formula	symmetry	theory	theoretical smallest direct gap [eV]
monoclinic Y2BiO3Br3	P2_1/m, monoclinic	HSE	4.92
Pb(OH)2	P21	r2SCAN+rVV10	3.22
rhombohedral RbNaCr2O4	R-3m, rhombohedral	r2SCAN+U	3.34
tetragonal Cs2BeMn2Se4	P4_2/nnm, tetragonal	r²SCAN	2.52